Calculated properties

With PBEsol on HSE06 geometries, we obtain for an yttrium–zirconium defect pair ($\mathrm{Y_{La}}$–$\mathrm{Zr_{La}}$) in hexagonal La$_2$O$_3$ (P$\bar{3}$m1) (charge 0, spin 1/2, about Cs symmetry, nucleus: La with 7 O at 2.38 to 2.68 Å, 4.0 Å from the atom with the most spin, mean of 2 alike) (remark: this charge is never the stable one; the isotropic part lacks core polarization) an isotropic ¹³⁹La hyperfine coupling a of 16.2 MHz and an axial ¹³⁹La hyperfine coupling b (A∥ = a + 2b) of 0.40 MHz.